Compound & Symmetry & Theory & Remark & Bulk modulus B [GPa] \\
\hline
cubic GaNiPdTi & F$\bar{4}$3m, #216 & hybrid DFT (HSE06) & - & 176 \\
hexagonal Zr$_6$Si$_2$Al & P$\bar{6}$2m, #189 & PET-OMAD-S (machine-learned potential) & - & 111 \\
ScNi & Pm-3m & PET-OMAD-S (machine-learned potential) & - & 111 \\
monoclinic Li$_3$RbCsBr$_5$ & Cm, #8 & DFT-PBEsol & - & 16 \\
monoclinic Ca$_2$O$_2$Cl$_3$ & C2/m, #12 & MACE-MPA-0 (machine-learned potential) & doubtful: it relaxed to a cell whose proportions differ from the given one's by over 8% & 24 \\
tetragonal ordered HfZn$_{0.5}$Cd$_{0.5}$ & P4/mmm, #123 & PET-MAD-S 1.6 (machine-learned potential) & doubtful: it relaxed to a cell whose proportions differ from the given one's by over 8% & 102 \\
monoclinic InCdPd$_{10}$ & C2/m, #12 & DFT-PBEsol & doubtful: it relaxed to a cell whose proportions differ from the given one's by over 8% & 182 \\
Ti2Pb & Cmcm & PET-MAD-S 1.6 (machine-learned potential) & doubtful: it relaxed to a cell whose proportions differ from the given one's by over 8% & 93 \\
rhombohedral Al$_3$GaP$_3$Sb & R3m, #160 & DFT-PBEsol & - & 75 \\
SrPdAg4 & P-6m2 & DFT-PBEsol & - & 88 \\
Mg4SnSe5 & Immm & PET-OMAD-S (machine-learned potential) & - & 58 \\
monoclinic Cd$_3$MgTe$_2$SSe & Pm, #6 & DFT-PBEsol & - & 46 \\